Simulation summary

| crystal | functional | energy referenced to the starting point [eV] |
|---|---|---|
| Si: the Si(001) surface with 1 Sb, 1 Si and 3 H added, structure 36d387 | PBEsol | 0.25 |